DFT results

Within r²SCAN molecular dynamics, one impact of a neutral 50 eV Ar atom on bare (-111)-oriented monoclinic HfO2 surface (incident along the normal, aimed at a point 0.1 Å from the middle of the widest gap between the top atoms, on a line that passes 0.30 Å from O 2.0 Å below the top and 1.78 Å from Hf 1.5 Å below the top, slab at 0 K, depths below the host's highest atom, negative above it) (remark: one trajectory, not a mean) is found to have a kinetic energy of the projectile (at 24.8 fs) of 20.81 eV, a kinetic energy of the projectile (at 29.8 fs) of 9.70 eV, a kinetic energy of the projectile (at 72.3 fs) of 0.69 eV, a kinetic energy of the projectile (at 146.2 fs) of 0.23 eV, a kinetic energy of the projectile (at 188.6 fs) of 0.10 eV and a kinetic energy of the projectile (at 272.8 fs) of 0.11 eV.